Computed values

scalar-relativistic PBE0 gives a single gas-phase pair of neutral Ar and In atoms (lowest electronic state found, relative to the separate atoms) (remark: not checked against measurements) an interaction energy (1.2 Å apart) of 66.53 eV, an interaction energy (1.3 Å apart) of 46.22 eV, an interaction energy (1.4 Å apart) of 32.12 eV, an interaction energy (1.5 Å apart) of 22.33 eV, an interaction energy (1.6 Å apart) of 15.56 eV and an interaction energy (1.8 Å apart) of 7.647 eV.
r2SCAN predicts that W solute at the Ru(0001)∥bcc-Ta(110) CSL interface (one solute atom per 0.76 nm², matched at 6:5 surface cells, rotated by 19.5°, Ta strained by 0.2% and -1.8%) (remark: this method missed its lab check; an idealized interface, with no sites tried inside the Ta; the conductor would break within itself first) has a Rice-Wang change in the work of separation per solute atom (negative if embrittling) (solute on the Ta fracture surface) of 2.19 eV and a change in the work of separation per area (solute on the Ta fracture surface) of 0.46 J/m².
r2SCAN-D4//ωB97X-D3(BJ) predicts that the gas-phase dissociative ionization e⁻ + TiF2Cl → TiF2 + Cl⁺ + 2 e⁻ (remark: not checked against measurements) has a thermochemical threshold energy at 0 K of 17.95 eV.
r2SCAN+rVV10//rev-vdW-DF2 gives CH2CHC(O)CHCHCHC* → CH2CHC(O)CHCCHC* + H* on Rh(111) (remark: not checked against measurements; the slab's lower magnetic state isn't used) a reaction energy (each species adsorbed separately) of -0.02 eV.
r2SCAN-D4//ωB97X-D3(BJ) gives the gas-phase dissociative electron attachment e⁻ + NbEtCl4 → NbCl4 + C2H5⁻ (remark: not checked against measurements) a thermochemical threshold energy at 0 K of 1.95 eV.
r2SCAN+rVV10 gives one Cl2 molecule in BPSG with an atomic ratio B:P:Si = 3:2:14 (modeled as Si28B6P4O75) (at one cell's bottleneck, in a ring of 6 Si, 1 B, 1 P and 8 O atoms, centred 1.83 Å from the nearest atom of the undisturbed glass, closest contact Cl to O 2.69 Å, at the transition state) (remark: the glass is a bond-switching model; a lower path may be missing) a Bader charge of the molecule of 0.02 e, a bond length in the molecule of 1.978 Å, a largest displacement of an atom of the glass of 1.37 Å and a strain energy of the glass of 1.22 eV.
r2SCAN gives an O atom (bonded to 2 In and 2 Zn; 3.43 Å from the defect) at interstitial H (charge +1; as a hydroxyl; nearest metals Zn at 2.4 Å, In at 2.6 Å, In at 2.7 Å, Ga at 2.9 Å and In at 3.4 Å) in low-density amorphous InGaZnO4 (5.53 g/cm³) (remark: not checked against measurements; a learned potential made the glass; includes a lasting rearrangement of the glass; without the cell's charged background, about 0.2 eV higher per unit of positive charge; with the core hole its sign may differ) an initial-state O 1s binding-energy shift (relative to its element's mean in the defect-free film) of 0.34 eV and an initial-state O 1s binding-energy shift (relative to the same atom without the defect) of -0.03 eV.
PBEsol on rescaled r2SCAN geometries predicts that H at a vacancy trap on the Ta sublattice of B2Ta (#191) (remark: not checked against measurements; the real crystal is probably full of vacancies, unlike this ideal one) has a log10 of the vacancies per host atom needed to trap half of the H (100 °C) of -17.0, a log10 of the vacancies per host atom needed to trap half of the H (400 °C) of -9.9 and a log10 of the vacancies per host atom needed to trap half of the H (800 °C) of -6.7.
r2SCAN + a Boltzmann size-effect model gives C49-Si2Ti ((100) top surface, current along [001], single crystal with fully diffuse surfaces) (remark: not checked against measurements; its bulk resistivity comes from a calculation that missed its lab check) a square-wire resistivity at 295 K (5 nm wide) of 42.3 μΩ cm, a square-wire resistivity at 295 K (10 nm wide) of 27.5 μΩ cm and a square-wire resistivity at 295 K (20 nm wide) of 20.0 μΩ cm.
transition-state theory on r2SCAN+rVV10 gives one Kr atom in a-Si3N4 (at one cell's bottleneck, in a ring of 6 Si and 6 N atoms, centred 1.71 Å from the nearest atom of the undisturbed glass, closest contact Kr to N 2.45 Å) (remark: not checked against measurements; a learned potential made the glass; bonds of the glass change; uncertain by an order of magnitude or more; a real film may be far more permeable) a log10 of the permeability in mol/(m s Pa) (that cell's, dilute gas, 25 °C) of -161.6, a log10 of the permeability in mol/(m s Pa) (that cell's, dilute gas, 200 °C) of -107.3, a log10 of the permeability in mol/(m s Pa) (that cell's, dilute gas, 400 °C) of -79.8 and a log10 of the permeability in mol/(m s Pa) (that cell's, dilute gas, 900 °C) of -52.1.
ωB97M-V//r2SCAN+rVV10 gives SiMeCl3 adsorbed on bare anatase TiO2(101) (coverage 0.86 per nm², intact) (remark: not checked against measurements; at best metastable, as a reacted form is lower in r2SCAN+rVV10) an adsorption energy (negative if bound) of -0.86 eV.
PBE0-D3(BJ) gives gaseous ReCl4 (remark: a ground state's spin is unsure) a Re-Cl distance (centre to ligand) of 2.228 Å, an intrinsic atomic orbital charge on the central Re of 1.15 e and a Bader charge on the central Re of 1.74 e.
PBEsol ΔSCF on r2SCAN geometries gives a nitrogen atom occupying a carbon lattice site (N_{C}) in 4H-CSi (4H polytype, charge +1, on the C site with 4 Si at 1.88 to 1.90 Å, atom: C with 4 Si at 1.86 to 1.91 Å, 3.1 Å from the defect) (remark: such values missed their lab check) a core-level C 1s binding-energy shift (relative to the same site in the perfect crystal) of 0.49 eV and a core-level C 1s binding-energy shift (relative to the mean over C's sites in the perfect crystal) of 0.52 eV.
rev-vdW-DF2 predicts that the elementary step CH2NH2* → CHNH2* + H* at the Co/Si-terminated (110) surface of CoSi2 has a C-H distance in the transition state (breaking bond) of 1.63 Å, a magnitude of the transition state's imaginary frequency (rigid slab) of 790 cm-1, a net Bader charge on the adsorbate in the transition state of -0.88 e and a zero-point correction to the forward barrier of -0.16 eV.
BEEF-vdW on rev-vdW-DF2 geometries gives an ordered monolayer of the carboxylic acid C3H6O2 (R-COOH → RCOO* + H*, R = ethyl, H* on a surface anion) on HfO2(-111) (monoclinic, clean surface) (remark: this kind of calculation missed its lab check) a packing density with the lowest energy per molecule (out of 2.29 and 4.58) of 2.29 molecules/nm².
ωB97X-D3(BJ) gives gaseous FeCl(CO)4⁻ (singlet, anion of: tetracarbonylchloroiron) a zero-point energy of 0.953 eV.
rev-vdW-DF2 predicts that CH3OH/Ru(0001) with 1.9 EtCp nm⁻² preadsorbed (1.59 nm² cell) has a net Bader charge on the adsorbate of -0.10 e, a work function change on adsorption of 0.11 eV and a highest harmonic wavenumber of the adsorbate of 3264 cm-1.
a collision-limit estimate on PBE0-D3(BJ) predicts that the gas-phase reaction Sb(SH)3 → Sb(SH)2 + SH (remark: not checked against measurements) has a log10 of an upper bound on the high-pressure rate constant in s⁻¹ (200 °C) of -10.1, a log10 of an upper bound on the high-pressure rate constant in s⁻¹ (300 °C) of -5.3 and a log10 of an upper bound on the high-pressure rate constant in s⁻¹ (400 °C) of -1.9.
DD-RSH-CAM predicts that the boron interstitial (B_{i}) in trigonal LiNbO3 (remark: this charge state isn't settled) has a distance from the B atom to its nearest neighbour, O (charge +3) of 1.35 Å, a distance from the B atom to its nearest neighbour, O (charge +2) of 1.35 Å and a distance from the B atom to its nearest neighbour, O (charge 0) of 1.43 Å.
r2SCAN+rVV10 predicts that SnS-structured monolayer GeSe (at +2% strain along the zigzag axis with the other axis held, in a form with the cell's two metals shifted opposite ways, on the polar form's lattice) (remark: not checked against measurements) has an energy relative to the polar form of 210.16 meV per 4-atom cell.
TASK predicts that near-interface oxygen vacancy in a-SiO2/a-InGaZnO4, structural model 2 (6.6 Å into the amorphous InGaZnO4 from interface 1, at a site bonded to 3 Ga + 1 In) (remark: one site in one model; a nearby site is lower; a lower state of another sort isn't counted; a lower structure may be missing; the same calculation in HSE06 missed its lab check) has an effective correlation energy U (charge +1) of -0.65 eV.
r2SCAN with half a core hole gives an O atom (of a hydroxyl; neighbours Zn at 2.03 Å (which has 4 O), In at 2.25 Å (6 O), In at 2.33 Å (6 O); H at 0.971 Å; 0.97 Å from the defect) at interstitial H (charge +1; as a hydroxyl; nearest metals Zn at 2.4 Å, Zn at 2.6 Å, In at 2.7 Å, In at 2.9 Å and Zn at 3.0 Å) in amorphous oxide with a metal composition of In:Ga:Zn = 5:1:6 (1 eV broadening, energy scale calibrated to ZnO's measured peak) (remark: such values missed their lab check; a learned potential made the glass) an onset of the O K-edge absorption (where the cross-section reaches 0.25 Mb) of 533.79 eV, a centroid of the O K-edge absorption (over 528 to 548 eV) of 539.77 eV, a peak energy of the O K-edge absorption (1st of 2 peaks) of 536.0 eV and a peak energy of the O K-edge absorption (2nd of 2 peaks) of 539.3 eV.
r2SCAN + a Boltzmann size-effect model predicts that Li (Fm-3m) ((001) top surface, current in that plane and perpendicular to [110], single crystal with fully diffuse surfaces) has a thin-film resistivity at 295 K (5 nm thick) of 15.5 μΩ cm, a thin-film resistivity at 295 K (10 nm thick) of 12.3 μΩ cm and a thin-film resistivity at 295 K (20 nm thick) of 10.5 μΩ cm.
r2SCAN-D4//ωB97X-D3(BJ) predicts that gaseous CN (name: cyano radical) (remark: not checked against measurements) has a vertical ionization energy of 14.15 eV, a vertical electron affinity of 3.77 eV and an anion vertical detachment energy of 3.78 eV.